Cs₃KTe₂Cl₈I₄ (space group P4̄m2, no. 115)
functional: WC
remark: doubtful: the cell and its end members may not have kept one structure
excess enthalpy over a mechanical mixture of I4/mmm Cs₂TeCl₄I₂ and I4/mmm K₂TeCl₄I₂: 1.509 meV per atom